## HfO2(-111) (monoclinic, hydroxylated, terminal OH 2.3/nm², bridging OH 2.3/nm²), MoO2Cl2 adsorbed on a full inhibitor layer of (dimethylamino)trimethylsilane (bound by SiMe3(NMe2) + H* → SiC3H9* + C2H7N; 3.1 per nm²), less one molecule per cell,, supercell area 1.31 nm², p_gas = 10 Pa
transition-state theory on r²SCAN+rVV10 results
remark: not checked against measurements; the reference layer relaxed to a lower form; with estimated vibrations
log10 of the fractional coverage of physisorbed or chemisorbed intact molecules in equilibrium with the gas at 400 °C, not counting reactions: 0.0